We ran LAK on r2SCAN geometries on an In atom (with a share of the trapped electrons; neighbours O at 2.08, 2.15, 2.27 and 2.33 Å; nearest metal In at 2.83 Å; 1.94 Å from the defect) at an O vacancy (charge 0; the missing O was bonded to 2 In and 1 Ga; nearest metals In at 1.7 Å, In at 1.9 Å, Ga at 2.0 Å, In at 3.6 Å and In at 3.8 Å) in amorphous In-Ga oxide (In:Ga = 2:1) (remark: such values missed their lab check, which had only other elements; a learned potential made the glass) and found that its C_Q(¹¹⁵In) is -274 MHz and its quadrupole asymmetry parameter η is 0.52. When substitutional Mg on the Si site neighboring substitutional Ge on the Si site in α-quartz O2Si (P3_221, trigonal) (ground-state structure at each charge state q) is calculated with DD-r2SCAN (remark: its two charges lie on unlike sites or axes; not checked against measurements), the acceptor ionization energy (0/-1) is 3.63 eV. When substitutional In on the Ta site in trigonal CTa2 (P-3m1, trigonal) is calculated with optB86b-vdW on r2SCAN geometries (remark: not checked against measurements), the solution energy of In relative to bulk In and bulk Ta is 3.33 eV. We ran PW6B95-D3(BJ)//ωB97X-D3(BJ) on SiF4 + SiHCl3 → SiCl3SiF3 + HF (silylation, gas phase) (remark: not checked against measurements) and found that its ΔH‡(298 K) relative to separated reactants on the singlet surface is 302.6 kJ mol⁻¹. We ran r2SCAN molecular dynamics on one impact of a neutral 50 eV Ar atom on bare Si(111), with adatoms and rest atoms (2×2) (normal incidence, impact parameter 1.28 Å to Si (1.3 Å below the top) and 1.35 Å to another Si (1.8 Å below the top), slab at 0 K, depths below the host's highest atom, negative above it) (remark: one trajectory, not a mean) and found that its projectile kinetic energy E_k at time 23 fs is 28.39 eV, its projectile kinetic energy E_k at time 28.8 fs is 23.31 eV, its projectile kinetic energy E_k at time 58.7 fs is 4.83 eV, its projectile kinetic energy E_k at time 202 fs is 0.33 eV, its projectile kinetic energy E_k at time 328 fs is 0.08 eV and its projectile kinetic energy E_k at time 496 fs is 0.52 eV. When gaseous Co(CO)2(NO)(SMe2) (name: dicarbonyl(dimethyl sulfide)(nitrosyl)cobalt) is calculated with binary-encounter-Bethe (BEB) theory on G0W0 levels//ωB97X-D3(BJ) (remark: not checked against measurements; spin-contaminated), the σ_max (total electron-impact ionization) is 23.1 Å² and the energy of the electron-impact ionisation cross-section maximum is 89 eV. When the gas-phase protonolysis TS for WO2Cl2 + H2O2 → WO2(OOH)Cl + HCl (via the spin-singlet route) is calculated with ωB97X-D3(BJ), the H···Cl separation in the nascent bond is 1.48 Å and the MBO of the forming H–Cl bond is 0.60. We ran r2SCAN on an O atom (bonded to 1 Ga and 2 Zn; 3.98 Å from the defect) at an O vacancy with one H 2.1 Å away (charge +1; as H on metal; the missing O was bonded to 3 Ga; the metals nearest to the vacant site are Ga at 1.9 Å, Ga at 2.2 Å, Ga at 2.4 Å, Zn at 2.6 Å and Zn at 2.7 Å) in amorphous Ga-Zn oxide (Ga:Zn = 1:2) (remark: not checked against measurements; a learned potential made the glass; without the cell's charged background, about 0.2 eV higher per unit of positive charge; with the core hole its sign may differ) and found that its initial-state O 1s core-level binding energy shift relative to the O average in the defect-free film is -0.48 eV and its initial-state contribution to the O 1s binding energy shift, referenced to the same atom with no defect present is -0.21 eV. We ran rev-vdW-DF2 on subsurface interstitial B under the Si/Ti-terminated C54-TiSi2(131) surface (axes a < b < c, 1.4 B atoms/nm², most stable site 2.15 to 4.3 Å deep) and found that its signed vertical distance of B above the clean slab's top atoms is -3.14 Å, its distance from the boron atom to its nearest silicon neighbor is 2.00 Å, its distance from the boron atom to its nearest titanium neighbor is 2.43 Å and its QTAIM charge of B is -1.94 e. We ran PBEsol on NaCl-type MgO with 4 Be substituted for Mg per 16 formula units (one quasi-random cell, (001) film clamped to the lattice of TiN, space group P1, pseudocubic axes a ≤ b) (remark: not checked against measurements; the film keeps a shear from its dopants' order; includes local shifts around the defects) and found that its ionic contribution to the polarization based on formal charges is 51.2 μC/cm2. When an O atom (bonded to 3 Ga; 2.39 Å from the defect) at interstitial H (charge +1; as a hydroxyl; nearest metals Ga at 2.4 Å, Ga at 2.5 Å, Ga at 2.6 Å, Ga at 2.8 Å and Ga at 3.1 Å) in amorphous In-Ga oxide (In:Ga = 1:5) is calculated with LAK on r2SCAN geometries (remark: such values missed their lab check; a learned potential made the glass; includes a lasting rearrangement of the glass), the oxygen-17 quadrupolar coupling C_Q is 5.64 MHz. We ran rev-vdW-DF2 on the band of the antisymmetric Ga-N stretch of N bonded to three Ga and Mo (the 3rd highest in wavenumber of 3 such; one mode per cell) at the reacting site after the step MoO2Cl2 → MoO2Cl* + Cl* on bare GaN(10-10) (1.0 nm² cell) (remark: the product may have lower forms) and found that its harmonic frequency ω is 478 cm⁻¹.